Computed values

1. hydroxylated wurtzite ZnO(0001) (5.6 bridging OH/nm²), surface Zn atom (bonded to 4 O; 1.3 Å below the adsorbate-free surface's top heavy atom; one of 2 alike) beside the adsorbed product of the step O-H* + AlCl3 → O-AlCl2* + HCl, 0.92 nm⁻² coverage: HSE06 ΔSCF on r2SCAN+rVV10 geometries (remark: its lab check passed, but had no case like this; the slab has an unscreened polarization field; the slab's own field lowers the top's lines by roughly 0.2 eV against the substrate's; its calibration, in a metal, may not carry over; the product may have lower forms) Zn 2p3/2 binding energy (referenced to the vacuum level of the adsorbate-free surface, calibrated to one measured line) 1024.55 eV
2. pristine surface of amorphous InGaZnO$_4$, surface Zn atom (bonded to 3 O, and to F of the adsorbate; 1.6 Å below the adsorbate-free surface's top heavy atom) beside intact adsorbed WF6, 0.86 nm⁻² coverage: HSE06 ΔSCF on r2SCAN+rVV10 geometries (remark: its lab check passed, but had no case like this; one small patch, and a learned potential made the glass; partly dissociated, with a bond stretched by over 18%; its calibration, in a metal, may not carry over; a bond of the surface opens) Zn 2p3/2 binding energy (referenced to the vacuum level of the adsorbate-free surface, calibrated to one measured line) 1027.80 eV
3. clean Ru(0001) surface, Zn atom (bonded to 3 Ru of the surface) of the adsorbed product of the step ZnEt* → Zn* + Et* (earlier: ZnEt2 dissociates at its bond to Et), 0.99 nm⁻² coverage: PBEsol ΔSCF on r2SCAN+rVV10 geometries (remark: its lab check passed, but had no case like this; its calibration, in a metal, may not carry over; the product may have lower forms) Zn 2p3/2 binding energy (referenced to the Fermi level, calibrated to one measured line) 1021.22 eV
4. (101) surface of α-cristobalite SiO$_2$ with a single-silanol density of 4.9 nm⁻², Zn atom (in C2H7HfO3Zn; bonded to 2 O and C) of the adsorbed product of the step Hf-O-H* + ZnEt2 → Hf-O-ZnEt* + C2H6 (earlier: HfCl4 binds at O-H and loses Cl as HCl, then H2O replaces the grafted group's Cl with OH, releasing HCl (three times)), 0.61 nm⁻² coverage: HSE06 ΔSCF on r2SCAN+rVV10 geometries (remark: its lab check passed, but had no case like this; its calibration, in a metal, may not carry over; the product may have lower forms) Zn 2p3/2 binding energy (referenced to the vacuum level of the adsorbate-free surface, calibrated to one measured line) 1028.18 eV
5. zinc-blende ZnS(110), with one H2S for each top Zn, a third of them split into SH and H, surface Zn atom (bonded to 4 S; 2.0 Å below the surface's top heavy atom; one of 6 alike): PBEsol ΔSCF on r2SCAN+rVV10 geometries (remark: its lab check passed, but had no case like this; the surface is metastable, as it has a lower form; its calibration, in a metal, may not carry over) binding energy E$_b$ of the zinc 2p3/2 level with respect to the vacuum level on a scale anchored to one measured peak 1026.57 eV
6. gaseous dimethylzinc (ZnMe2), Zn atom (bonded to 2 C), isolated molecule: RPBE ΔSCF on r2SCAN+rVV10 geometries (remark: its lab check passed, but lacked some of these elements; its calibration, in a metal, may not carry over) binding energy E$_b$ of the zinc 2p3/2 level with respect to the vacuum level on a scale anchored to one measured peak 1028.56 eV
7. hydroxylated α-Al$_2$O$_3$(0001) surface with 15.3 bridging OH groups per nm², Zn atom (bonded to 2 Cl, and to 2 O of the surface) of intact adsorbed ZnCl2, 0.73 nm⁻² coverage: PBEsol ΔSCF on r2SCAN+rVV10 geometries (remark: its lab check passed, but had no case like this; its calibration, in a metal, may not carry over) Zn 2p3/2 binding energy (referenced to the vacuum level of the adsorbate-free surface, calibrated to one measured line) 1026.11 eV
8. NH$_2$/NH-terminated β-Si$_3$N$_4$(0001) with 6.0 NH$_2$ nm⁻² and 6.0 NH nm⁻², Zn atom (bonded to 2 C, and to N of the surface) of intact adsorbed ZnEt2, 0.67 nm⁻² coverage: PBEsol ΔSCF on r2SCAN+rVV10 geometries (remark: its lab check passed, but had no case like this; its calibration, in a metal, may not carry over) Zn 2p3/2 binding energy (referenced to the vacuum level of the adsorbate-free surface, calibrated to one measured line) 1025.32 eV
9. gaseous diisopropylzinc (Zn(iPr)2), Zn atom (bonded to 2 C), one molecule in free space: r2SCAN ΔSCF on r2SCAN+rVV10 geometries (remark: its lab check passed, but lacked some of these elements; its calibration, in a metal, may not carry over) binding energy E$_b$ of the zinc 2p3/2 level with respect to the vacuum level on a scale anchored to one measured peak 1028.25 eV
10. bare MgO(100), Zn atom (bonded to 2 C, and to O of the surface) of intact adsorbed ZnEt2, coverage 0.71 per nm²: HSE06 ΔSCF on r2SCAN+rVV10 geometries (remark: its lab check passed, but had no case like this; its calibration, in a metal, may not carry over) Zn 2p3/2 binding energy (referenced to the vacuum level of the adsorbate-free surface, calibrated to one measured line) 1026.19 eV